r2SCAN+rVV10 gives ScTe2 [Cmcm, No. 63] a CIE L* of 70, an a* value of -1, a CIELAB b* of 6 and a chroma C* of 6.
DFT (r2SCAN) gives Dy3Se4 [I-43d] an unscreened plasma frequency of 2.58 eV, an rms electron group velocity at E_F of 2.99 ×10⁵ m/s and a ρ_0λ product of 23.1 ×10⁻¹⁶ Ω m².